Simulation summary

Compound & Symmetry & Case & Functional & Remark & Highest zone-center phonon [cm-1] \\
\hline
Tl$_3$Cd$_2$Cl$_7$ & I4/mmm, No. 139 & - & HISS+SOC & without LO-TO splitting & 248 \\
NaC$_2$S$_2$ & C2/m, No. 12 & - & DFT-PBEsol & without LO-TO splitting & 1467 \\
TaRu$_5$Si$_4$ & P4/mmm, No. 123 & -0.75% (110) biaxial strain & DFT-PBEsol & without LO-TO splitting & 466 \\
CsInSe2 & I-4m2 & on the lattice of CsInTe2 & SG4 & without LO-TO splitting & 187 \\
TiPdNiGa & F-43m & on the lattice of TiPdNiAl & DFT-r2SCAN & without LO-TO splitting & 227 \\
SrAl2S4 & I422 & +1.6% biaxial strain in the (110) plane, other dimensions held & DFT-PBEsol & without LO-TO splitting & 493 \\
AcInF$_6$ & R-3m, No. 166 & at a pressure of 8 GPa & DFT-PBEsol & without LO-TO splitting & 597 \\
Mn$_3$Ag$_3$O$_4$ & R-3m, No. 166 & - & DFT-PBEsol & not the ground state; without LO-TO splitting & 577 \\